- amorphous InGaZnO4 quenched at 3 K/ps, Ga atom (bonded to 5 O; to 4 O without the defect; 3.65 Å from the defect) at an O vacancy holding one H (charge -1; as H on metal; the missing O was bonded to 1 In, 1 Ga and 2 Zn; nearest metals Ga at 1.2 Å, Ga at 1.7 Å, Ga at 2.8 Å, Zn at 3.0 Å and In at 3.3 Å): HSE06 on r²SCAN geometries (remark: such values missed their lab check; a learned potential made the glass; it may ionize in a larger cell; metals trap two of the electrons, and in HSE06 such forms are almost never as stable as charge +1) ⁷¹Ga quadrupolar coupling constant C_Q 18.6 MHz